Compound; Space group; System; Theory; Remark; Result
bare Ge(100), with buckled dimers (p(2×2)); -; etch step CH2F2(g) → CH2F (on 1 Ge) + F (on 1 Ge) (CH2F2 breaking its C-F bond), 1.28 nm² cell; transition-state theory on rev-vdW-DF2//r²SCAN+rVV10; not checked against measurements; "log10 reaction rate (s⁻¹ per free site, from gas, 1 Torr, 25 °C) -5.7; log10 reaction rate (s⁻¹ per free site, from gas, 1 Torr, 250 °C) -2.3; log10 reaction rate (s⁻¹ per free site, from gas, 1 Torr, 600 °C) -0.3; log base 10 of the per-second reaction rate constant of the adsorbed species at 25 °C 1.0; log base 10 of the per-second reaction rate constant of the adsorbed species at 250 °C 5.8; log base 10 of the per-second reaction rate constant of the adsorbed species at 600 °C 8.4"
isolated slab with 8 metal-atom layers built from bulk P42/nmc ZrO2 in the (100) orientation; -; indexed on a 3.6 × 3.6 × 5.2 Å cell, with 3 HF taken up on each face per 37 Å² cell; one-shot HSE06 on r²SCAN+rVV10 orbitals and geometries; not checked against measurements; bulk energy of the parent phase with respect to monoclinic P21/c bulk 96.6 meV per cation
dysprosium-doped Hf0.5Zr0.5O2 in the polar Pca2_1 phase, Dy on 12.5% of cation sites with compensating V_O on 3.12% of O sites; -; stress-free, one quasi-random Hf14Zr14Dy4O62 cell, uniform polarization reversal through the tetragonal structure; r²SCAN+rVV10; "not checked against measurements; the tetragonal structure is distorted; the reversed state isn't stable"; barrier to the t-phase 24.0 meV per formula unit
4H-silicon carbide; P6_3mc, #186; Sn_Si, 4H polytype, hexagonal (h) Si site, neutral, 1e20 defects/cm³; PBEsol (partly with r²SCAN force constants) + T-matrix and Boltzmann transport; "the same calculation in r2SCAN missed its lab check; from a small supercell, whose images affect the defect strongly"; "average phonon-defect scattering rate at 2 THz due to force-constant changes only 0.019 ns⁻¹; average phonon-defect scattering rate at 3 THz due to force-constant changes only 0.12 ns⁻¹; average phonon-defect scattering rate at 4 THz due to force-constant changes only 0.53 ns⁻¹; average phonon-defect scattering rate at 6 THz due to force-constant changes only 6.9 ns⁻¹; average phonon-defect scattering rate at 8 THz due to force-constant changes only 52 ns⁻¹; average phonon-defect scattering rate at 12 THz due to force-constant changes only 17 ns⁻¹"
low-density a-InGaZnO4 (5.24 g/cm³) with interstitial H; -; 168-atom sample no. 2; HSE; "a learned potential made the glass; the activation energy is too high, to judge by measurements"; long-range migration enthalpy E_m from the ground-state site, q = +1 1.14 eV
Ru (0001), bare; -; "reaction HfCl4 → HfCl3* + Cl* at a full inhibitor layer of HCOOH (bound by HCOOH → CHO2* + ½ H2; 7.6 per nm²), less one molecule per cell,, 1.57 nm² cell, gas at 10 Pa"; transition-state theory on rev-vdW-DF2//r²SCAN+rVV10; "not checked against measurements; a lower path may exist; from a constrained structure, not a true saddle; the inhibitors move aside, over an unknown barrier; the product can fall back, so it assumes a further step that takes 1 s; the top may be a constrained point on the way into the layer; with estimated vibrations"; "log10(net TOF / s⁻¹) at 150 °C, without competing reactions -14.5; log10(net TOF / s⁻¹) at 250 °C, without competing reactions -11.7; log10(net TOF / s⁻¹) at 350 °C, without competing reactions -10.6"
bixbyite indium oxide; -; diffusion of In-site Ga via In vacancies, path: the lowest for long-range travel, charge -3; GGA-PBEsol; not checked against measurements; diffusion energy barrier 1.83 eV
zinc-blende InAs; F-43m; Br on As's site; r²SCAN+rVV10; -; bromine Bader net charge at a total defect charge of +2 -0.61 e
Si-Ge bond oxidation in SiGe (modeled as a Si(GeH3)2(OH)-GeH3 cluster) by peracetic acid (PAA) in aqueous solution; -; 3 further explicit waters, etchant at 1 mol/L, multistep oxidation; LC-ωPBE-D3(BJ)/SMD//B3LYP-D4; "this method missed its lab check; ωB97M-V's barriers for Ge and SiGe are far above those from measured etch rates"; "effective activation Gibbs energy at 25 °C (maximum rise above the lowest preceding minimum, reactants included) 106.9 kJ mol⁻¹; log10 of the pseudo-first-order Eyring rate constant per bond in s⁻¹ at 25 °C and 1 mol/L etchant -5.9"
the gas-phase ion-pair formation e⁻ + IrBr3 → IrBr2⁺ + Br⁻ + e⁻; -; -; CCSD(T)//ωB97X-D3(BJ); "not checked against measurements; a ground state's spin is unsure"; thermochemical onset at 0 K 8.41 eV
COH adsorbed on Hf/N-terminated HfN(100); -; -; optB88-vdW//rev-vdW-DF2; "the same calculation in rev-vdW-DF2 missed its lab check; the program warned about an electronic state"; reaction energy to form it from the gases CH4, H2O and H2 2.57 eV
gaseous CH2ClBr; -; name: bromochloromethane; ωB97M-V//ωB97X-D3(BJ); -; "Br 4p character of the orbital vacated on vertical ionization 87 %; H 1s character of the orbital vacated on vertical ionization 6 %; Cl 3p character of the orbital vacated on vertical ionization 5 %; r_rms (ionized orbital, vertical ionization) 1.5 Å"
tetragonal (P42/nmc) Hf0.5Zr0.5O2 with Pb on 3.12% of the cation sites and compensating vacancies on 1.56% of the O sites; -; stress-free, one quasi-random Zr16Hf15PbO63 cell; r²SCAN+rVV10; -; "effective coordination number (ECN) of Pb 5.7; average bond length of Pb 2.396 Å; effective coordination number (ECN) of Hf 6.4; average bond length of Hf 2.130 Å; effective coordination number (ECN) of Zr 6.5; average bond length of Zr 2.149 Å"
AlHCl2* → AlCl2* + H* on Ir(111); -; -; harmonic transition-state theory on optB88-vdW//rev-vdW-DF2; "the same calculation in rev-vdW-DF2 missed its lab check on barriers; a bond is so stretched that an adsorbate may be little more than its pieces"; "200 °C forward rate constant, log10(k/s⁻¹) 11.7; 300 °C forward rate constant, log10(k/s⁻¹) 12.0; 400 °C forward rate constant, log10(k/s⁻¹) 12.2"
gaseous SbH(NHMe)2; -; name: hydridobis(methylamido)antimony; r²SCAN-D4//ωB97X-D3(BJ); "not checked against measurements; the ion is at best metastable"; "electron affinity (adiabatic) -0.05 eV; anion vertical detachment energy 0.91 eV"
NH2OH(aq) + Al(OH)2(NHAl(OH)2(H2O))(H2O)(aq) → Al(OH)2(ONH2)(H2O)(aq) + Al(OH)2(NH2)(H2O)(aq); -; undissociated molecules at 1 mol/L in pure water, no explicit solvent; LC-ωPBE-D3(BJ)/SMD//B3LYP-D4; checked against only a few measurements; ΔG at 25 °C -57.4 kJ mol⁻¹